Calculated properties

| Formula | Space group | Functional | Result |
|---|---|---|---|
| NiCaGe2 | Cmcm | DFT-r2SCAN | ρ 5.56 g/cm^3; formation energy ΔEcp relative to the most competing phases -12 meV per atom; atomisation energy per atom 4.19 eV/atom; electronic density of states at the Fermi level N(EF) 0.42 per eV per atom |
| cuspidine-type Ga2Nd4O9 | - | a photodiode's simulation (drift-diffusion, with HSE06's gap and AMSET on r2SCAN's bands) | photodiode 3 dB bandwidth 6.34 GHz; efficiency-bandwidth product 6.34 GHz; photodiode saturation current density 1320.7 A/cm²; photodiode quantum efficiency (QE) at 213 nm 100 % |